Calculated properties

Formula	Case	Functional	Remark	Harmonic wavenumber [cm^-1]
α-cristobalite SiO2(101) with 4.9 single silanols per nm²	band of the rock of CH3 bonded to N (mixed with the rock of CH3 bonded to C; the higher in wavenumber of 2 such; one mode per cell) at the reacting site before the step O-Hf(NEtMe)(OH)2* + H2O → O-Hf(OH)3* + HNEtMe (earlier: Hf(NEtMe)4 binds at O-H and loses NEtMe as HNEtMe, then H2O replaces the grafted group's NEtMe with OH, releasing HNEtMe (twice)), 1.6 nm² cell	rev-vdW-DF2	such values missed their lab check in r2SCAN+rVV10	1205
otherwise H-covered Si(110)	band of the Ge-P stretch of PH2 bonded to Ge (one mode per cell) at the reacting site after the step PH3(g) → PH2* + H* (at two bonded surface atoms (bare Ge and bare Ge)), 1.3 nm² cell	rev-vdW-DF2	the product may have lower forms	322